Task: estimate the DFT (LDA) result for ordered Si₀.₂₅Ge₀.₇₅O₂ (P-4, tetragonal) (biaxially strained by +2.4% in the (001) plane).
Answer: calculated band gap 4.00 eV

Task: estimate the DFT-r2SCAN result for CdPb₄Te₃Se₂ (C2/m, monoclinic).
Answer: calculated band gap 0.44 eV

Task: estimate the DFT-HSE06 result for Ag10InSn (C2/m) (-1.5% biaxial strain in the (001) plane).
Answer: calculated band gap 0.00 eV

Q: What does DD-r2SCANH give for indium niobate (Pnc2, orthorhombic) (+2.4% biaxial (001) strain at constant perpendicular cell length)?
A: The calculated band gap is 5.30 eV.

Task: estimate the DFT-r2SCAN result for BaCa8P6 (R-3).
Answer: calculated band gap 1.86 eV

Task: estimate the DFT (LDA) result for orthorhombic iron(II) disulfide (under 8 GPa pressure).
Answer: calculated band gap 0.97 eV

Experiment gives AgCd (Pm-3m) a band gap of 0 eV (metallic, no gap).
Q: What does DFT-PBEsol give for AgCd (P4/nmm, tetragonal)?
A: The calculated band gap is 0.00 eV.

Task: estimate the DFT-HSE06 result for Sc2RuIr (Fm-3m) (on the lattice of Sc2RuCo).
Answer: calculated band gap 0.00 eV

Q: What does DFT-HSE06 give for Sn₂CaSb (P4/mmm, tetragonal) (biaxially strained by -3% in the (001) plane)?
A: The calculated band gap is 0.00 eV.

Task: estimate the B3PW91 result for TaCsOCl₄ (C2, monoclinic).
Answer: calculated band gap 4.67 eV

Task: estimate the N12-SX result for ordered Ge₀.₇₅Si₀.₂₅ (P3m1, trigonal) (biaxially strained by +1% in the (0001) plane).
Answer: calculated band gap 0.62 eV

Task: estimate the DFT-HSE06 result for AuPt₂ (I4/mmm, tetragonal).
Answer: calculated band gap 0.00 eV